Calculated properties

r²SCAN run on Pd₂AuZn₄ (I4/mmm) finished: worst-axis ρ0λ = 18.7 ×10⁻¹⁶ Ω m²
r²SCAN run on scandium trialuminide (R-3m) finished: worst-axis ρ0λ = 22.6 ×10⁻¹⁶ Ω m²
r²SCAN run on HfNb₂Zn (P4/mmm) finished: worst-axis ρ0λ = 12.4 ×10⁻¹⁶ Ω m²
r²SCAN run on Zr8O2N3 (C2/m) finished: worst-axis ρ0λ = 28.5 ×10⁻¹⁶ Ω m²
r²SCAN run on Ti₂Pd₉Au (P4/mmm) finished: worst-axis ρ0λ = 33.8 ×10⁻¹⁶ Ω m²
r²SCAN run on Pd₂AuSe₃ (P-3m1) finished: worst-axis ρ0λ = 45.7 ×10⁻¹⁶ Ω m²
r²SCAN run on Zr₄Ni₂Al₅ (P2/m) finished: worst-axis ρ0λ = 33.4 ×10⁻¹⁶ Ω m²
r²SCAN run on Sc₂PdGe₂ (C2/m) finished: worst-axis ρ0λ = 31.8 ×10⁻¹⁶ Ω m², current spin polarisation P = 5 %
r²SCAN run on BaSrGa₂Ge₂ (P6₃/mmc) finished: worst-axis ρ0λ = 26.3 ×10⁻¹⁶ Ω m²
r²SCAN run on Y₇Sn₃C₂ (I4/mmm) finished: worst-axis ρ0λ = 64.5 ×10⁻¹⁶ Ω m²
r²SCAN run on CrNi₉In₂ (P4/mmm) finished: worst-axis ρ0λ = 27.5 ×10⁻¹⁶ Ω m², current spin polarisation P = -28 %
r²SCAN run on LaPt (Cmcm) finished: worst-axis ρ0λ = 16.3 ×10⁻¹⁶ Ω m²